Simulation summary

Calculations on the reaction MoOCl4 → MoOCl3* + Cl* at a full inhibitor layer of acetic acid (bound by AcOH → C2H3O2* + ½ H2; 7.4 per nm²) on clean W(110) (in-plane cell area 1.48 nm², pressure of the gas 10 Pa) with transition-state theory on rev-vdW-DF2//r2SCAN+rVV10 (remark: not checked against measurements; each molecule is taken to wait as the bound ion; from a constrained structure, not a true saddle; the inhibitors move aside, over an unknown barrier; the top may be a constrained point on the way into the layer; with estimated vibrations) yield a log10 of the rate constant of the reverse reaction in s⁻¹ at 400 °C of 1.0.
Calculations on the reaction O-H* + HfCl4 → O-HfCl3* + HCl on H/O/TiN(111) with a full O layer on the next-layer N sites and an H:O ratio of 1:3, H sitting on O (in-plane cell area 0.93 nm², pressure of the gas 10 Pa) with transition-state theory on optB88-vdW//r2SCAN+rVV10 (remark: r2SCAN+rVV10 missed its lab check on sticking probabilities; a higher saddle may lie on the way; other bonds change too) yield a log10 of the rate constant of the reverse reaction in s⁻¹ at 250 °C of 6.1 and a base-10 logarithm of the reactive sticking coefficient, 250 °C of 0.0.
With transition-state theory on rev-vdW-DF2//r2SCAN+rVV10, we obtain for the reaction TiCl4 → TiCl4* (between the inhibitors) at a full inhibitor layer of bis(dimethylamino)dimethylsilane (bound by SiMe2(NMe2)2 → SiC6H17N2* + ½ H2; 1.9 per nm²) on clean Ru(0001) (in-plane cell area 1.57 nm², pressure of the gas 10 Pa) (remark: not checked against measurements; from a constrained structure, not a true saddle; other bonds change too; the inhibitors move aside, over an unknown barrier; the top may be a constrained point on the way into the layer; with estimated vibrations) a log10 of the rate constant of the reverse reaction in s⁻¹ at 250 °C of -1.1.
With transition-state theory on HSE06-D3(BJ)//r2SCAN+rVV10, we obtain for the reaction O-H* + Mo(NMe2)4 → O-Mo(NMe2)3* + HNMe2 (Mo(NMe2)4 = tetrakis(dimethylamido)molybdenum) at a full inhibitor layer of bis(dimethylamino)dimethylsilane (bound by SiMe2(NMe2)2 + H* → SiC4H12N* + C2H7N; 1.8 per nm²), less one molecule per cell, on amorphous Al2O3 with 7.2 OH per nm² (1.11 nm² cell, gas at 10 Pa) (remark: not checked against measurements; an unconfirmed saddle; one patch of a glass that a learned potential made; the slab has a lower form; with estimated vibrations) a log10 of the rate constant of the reverse reaction in s⁻¹ at 250 °C of 7.4 and a base-10 logarithm of the reactive sticking coefficient, 250 °C of -2.8.